First-principles data

At the r2SCAN+rVV10 level, single Pd atom on freestanding 1T-SnS2 monolayer with two S vacancies at nearest sites on opposite faces (remark: this method missed its lab check) shows an E_sheet + E_free atom − E_sheet+atom at the most stable site of 4.85 eV, an energy at the top of the pass-through barrier, relative to the atom far from the sheet of -3.29 eV, an energy change on moving one Pd atom from the bulk to its most stable site of -0.41 eV, a transition-state energy for passing through the sheet, relative to bulk Pd of 1.15 eV, an energy at the most stable site relative to an adatom on the pristine sheet of -1.26 eV and a transition-state energy for passing through the sheet, relative to an adatom on the pristine sheet of 0.30 eV.
According to RPBE on rescaled r2SCAN geometries, the Si-O pair (Si on Cu's site and interstitial O) in Cu (Fm-3m) (108-site supercell, 4.02 Å apart, sharing 1 host neighbour, O beside 6 Cu) (remark: not checked against measurements) has a binding energy (positive for attraction) of 0.020 eV.
At the RPBE on r2SCAN+rVV10 geometries level, one platinum atom on an unsupported hexagonal BN monolayer with a 21.8° tilt boundary of five- and seven-membered rings, with B-B bonds (remark: the same calculation in r2SCAN+rVV10 missed its lab check) shows an E_sheet + E_free atom − E_sheet+atom at the most stable site of 3.15 eV, an energy at the top of the pass-through barrier, relative to the atom far from the sheet of 0.18 eV, an energy at the most stable site relative to an adatom on the pristine sheet of -2.13 eV and a transition-state energy for passing through the sheet, relative to an adatom on the pristine sheet of 1.20 eV.
At the RPBE on r2SCAN+rVV10 geometries level, one Sb atom on freestanding single-layer h-BN with an isolated B monovacancy (remark: the same calculation in r2SCAN+rVV10 missed its lab check) shows an E_sheet + E_free atom − E_sheet+atom at the most stable site of 7.52 eV and an energy at the most stable site relative to an adatom on the pristine sheet of -7.63 eV.
At the r2SCAN+rVV10 level, one Ag atom on free-standing monolayer GaS with one S vacancy in the upper face (remark: this method missed its lab check) shows an E_sheet + E_free atom − E_sheet+atom at the most stable site of 2.08 eV, an energy at the top of the pass-through barrier, relative to the atom far from the sheet of 0.19 eV, an energy change on moving one Ag atom from the bulk to its most stable site of 1.09 eV, a transition-state energy for passing through the sheet, relative to bulk Ag of 3.35 eV, an energy at the most stable site relative to an adatom on the pristine sheet of -1.55 eV and a transition-state energy for passing through the sheet, relative to an adatom on the pristine sheet of 0.72 eV.
According to DFT (r2SCAN), the C-N pair (interstitial C and interstitial N) in Ir (Fm-3m) (108-site supercell, 3.36 Å apart, sharing 1 host neighbour, C beside 6 Ir, N beside 4 Ir) (remark: not checked against measurements; may not be converged with the cell's size) has a binding energy (positive for attraction) of -0.186 eV.
At the HSE06+rVV10 on r2SCAN+rVV10 geometries level, single Zn atom on freestanding graphene with a V3 defect (remark: the same calculation in r2SCAN+rVV10 missed its lab check) shows an E_sheet + E_free atom − E_sheet+atom at the most stable site of 2.83 eV and an energy at the most stable site relative to an adatom on the pristine sheet of -2.68 eV.
According to r2SCAN+rVV10, single Ta atom on freestanding 1T-HfS2 monolayer with two S vacancies at nearest sites on opposite faces (remark: this method missed its lab check) has an E_sheet + E_free atom − E_sheet+atom at the most stable site of 6.07 eV, an energy at the top of the pass-through barrier, relative to the atom far from the sheet of -4.18 eV, an energy change on moving one Ta atom from the bulk to its most stable site of 2.24 eV, a transition-state energy for passing through the sheet, relative to bulk Ta of 4.13 eV, an energy at the most stable site relative to an adatom on the pristine sheet of -0.90 eV and a transition-state energy for passing through the sheet, relative to an adatom on the pristine sheet of 0.99 eV.
At the rev-vdW-DF2 on r2SCAN+rVV10 geometries level, one Ni atom on free-standing monolayer h-BN with a four-atom hole (one N and its three neighbours) whose 6 rim atoms are replaced by O (remark: the same calculation in r2SCAN+rVV10 missed its lab check) shows an E_sheet + E_free atom − E_sheet+atom at the most stable site of 0.53 eV, an energy at the top of the pass-through barrier, relative to the atom far from the sheet of -0.22 eV, an energy at the most stable site relative to an adatom on the pristine sheet of 0.59 eV and a transition-state energy for passing through the sheet, relative to an adatom on the pristine sheet of 0.89 eV.
According to rev-vdW-DF2 on r2SCAN+rVV10 geometries, one Sn atom on a free-standing 1H-MoS2 sheet with an isolated Mo vacancy (remark: the same calculation in r2SCAN+rVV10 missed its lab check) has an E_sheet + E_free atom − E_sheet+atom at the most stable site of 5.07 eV, an energy at the top of the pass-through barrier, relative to the atom far from the sheet of -3.48 eV, an energy at the most stable site relative to an adatom on the pristine sheet of -3.87 eV and a transition-state energy for passing through the sheet, relative to an adatom on the pristine sheet of -2.27 eV.
According to rev-vdW-DF2 on r2SCAN+rVV10 geometries, isolated Ir atom on a suspended pristine 1T-SnS2 monolayer (remark: the same calculation in r2SCAN+rVV10 missed its lab check) has an E_sheet + E_free atom − E_sheet+atom at the most stable site of 6.13 eV and an energy at the top of the pass-through barrier, relative to the atom far from the sheet of -4.33 eV.
At the RPBE on r2SCAN+rVV10 geometries level, one Mo atom on a free-standing 1H-MoSe2 sheet with an O impurity on one Se site of the upper surface (remark: the same calculation in r2SCAN+rVV10 missed its lab check) shows an E_sheet + E_free atom − E_sheet+atom at the most stable site of 2.06 eV, an energy at the top of the pass-through barrier, relative to the atom far from the sheet of -0.21 eV, an energy at the most stable site relative to an adatom on the pristine sheet of -1.58 eV and a transition-state energy for passing through the sheet, relative to an adatom on the pristine sheet of 0.26 eV.
At the RPBE on rev-vdW-DF2 geometries level, one Ir atom on free-standing monolayer 1H-NbS2 with two S vacancies, one in each face and as close as they can be (remark: the same calculation in r2SCAN+rVV10 missed its lab check) shows an E_sheet + E_free atom − E_sheet+atom at the most stable site of 6.89 eV, an energy at the top of the pass-through barrier, relative to the atom far from the sheet of -5.19 eV, an energy at the most stable site relative to an adatom on the pristine sheet of -2.18 eV and a transition-state energy for passing through the sheet, relative to an adatom on the pristine sheet of -0.48 eV.
According to RPBE-D3(0) on r2SCAN+rVV10 geometries, one Se atom on free-standing monolayer h-BN with a divacancy (remark: barely checked against measurements) has an E_bind at the global-minimum site (free-atom reference, bound states positive) of 5.17 eV and an energy relative to an adatom on the pristine sheet (at its deepest site) of -4.76 eV.
At the r2SCAN+rVV10 level, one Pt atom on an ideal, vacancy-free GaSe ML membrane (freestanding) (remark: this method missed its lab check) shows an E_sheet + E_free atom − E_sheet+atom at the most stable site of 5.44 eV, an energy at the top of the pass-through barrier, relative to the atom far from the sheet of -3.33 eV, an energy change on moving one Pt atom from the bulk to its most stable site of 0.67 eV and a transition-state energy for passing through the sheet, relative to bulk Pt of 2.78 eV.
According to RPBE on r2SCAN+rVV10 geometries, one Mg atom on free-standing monolayer 1T-HfSe2 with one Se vacancy in the upper face (remark: the same calculation in r2SCAN+rVV10 missed its lab check) has an E_sheet + E_free atom − E_sheet+atom at the most stable site of 1.12 eV and an energy at the most stable site relative to an adatom on the pristine sheet of -0.33 eV.
At the r2SCAN+rVV10 level, one Ca atom on free-standing graphene with a six-atom hole (one ring) (remark: this method missed its lab check) shows an E_sheet + E_free atom − E_sheet+atom at the most stable site of 6.64 eV, an energy change on moving one Ca atom from the bulk to its most stable site of -4.40 eV and an energy at the most stable site relative to an adatom on the pristine sheet of -5.45 eV.
At the RPBE on r2SCAN+rVV10 geometries level, one nickel atom on an unsupported 1H-WS2 monolayer with two neighbouring sulfur vacancies on the upper side (remark: the same calculation in r2SCAN+rVV10 missed its lab check) shows an E_sheet + E_free atom − E_sheet+atom at the most stable site of 3.65 eV, an energy at the top of the pass-through barrier, relative to the atom far from the sheet of 0.26 eV, an energy at the most stable site relative to an adatom on the pristine sheet of -1.27 eV and a transition-state energy for passing through the sheet, relative to an adatom on the pristine sheet of 2.63 eV.
According to rev-vdW-DF2 on r2SCAN+rVV10 geometries, Rh adatom on free-standing N-doped monovacancy graphene, with the 3 atoms around the C vacancy replaced by N (remark: the same calculation in r2SCAN+rVV10 missed its lab check) has an E_sheet + E_free atom − E_sheet+atom at the most stable site of 4.38 eV, an energy at the top of the pass-through barrier, relative to the atom far from the sheet of -2.29 eV, an energy at the most stable site relative to an adatom on the pristine sheet of -2.61 eV and a transition-state energy for passing through the sheet, relative to an adatom on the pristine sheet of -0.52 eV.
At the HSE06+rVV10 on r2SCAN+rVV10 geometries level, isolated Ca atom on a suspended pristine 1H-WS2 monolayer (remark: the same calculation in r2SCAN+rVV10 missed its lab check) shows an E_sheet + E_free atom − E_sheet+atom at the most stable site of 0.96 eV and an energy at the top of the pass-through barrier, relative to the atom far from the sheet of 6.27 eV.
According to r2SCAN+rVV10, one Sb atom on substrate-free graphene with a hexagonal six-atom vacancy whose 6 undercoordinated edge atoms are exchanged for O (remark: this method missed its lab check) has an E_sheet + E_free atom − E_sheet+atom at the most stable site of 0.20 eV, an energy at the top of the pass-through barrier, relative to the atom far from the sheet of 1.10 eV, an energy change on moving one Sb atom from the bulk to its most stable site of 2.59 eV, a transition-state energy for passing through the sheet, relative to bulk Sb of 3.89 eV, an energy at the most stable site relative to an adatom on the pristine sheet of -0.03 eV and a transition-state energy for passing through the sheet, relative to an adatom on the pristine sheet of 1.27 eV.
At the HSE06+rVV10 on r2SCAN+rVV10 geometries level, one Au atom on free-standing graphene with a single C vacancy under 4% biaxial tensile strain (remark: the same calculation in r2SCAN+rVV10 missed its lab check) shows an E_sheet + E_free atom − E_sheet+atom at the most stable site of 3.54 eV, an energy at the top of the pass-through barrier, relative to the atom far from the sheet of -2.40 eV, an energy at the most stable site relative to an adatom on the pristine sheet of -3.16 eV and a transition-state energy for passing through the sheet, relative to an adatom on the pristine sheet of -2.02 eV.
At the RPBE on r2SCAN+rVV10 geometries level, one Hf atom on free-standing pristine monolayer InSe (remark: the same calculation in r2SCAN+rVV10 missed its lab check; the atom pulls one of the sheet's from its place; a lower state that displaces an atom of the sheet isn't counted) shows an E_sheet + E_free atom − E_sheet+atom at the most stable site of 4.24 eV.
At the rev-vdW-DF2 on r2SCAN+rVV10 geometries level, one Cr atom on free-standing monolayer 1H-MoSe2 with one Se vacancy in the upper face (remark: the same calculation in r2SCAN+rVV10 missed its lab check) shows an E_sheet + E_free atom − E_sheet+atom at the most stable site of 2.91 eV, an energy at the top of the pass-through barrier, relative to the atom far from the sheet of -0.40 eV, an energy at the most stable site relative to an adatom on the pristine sheet of -1.77 eV and a transition-state energy for passing through the sheet, relative to an adatom on the pristine sheet of 0.75 eV.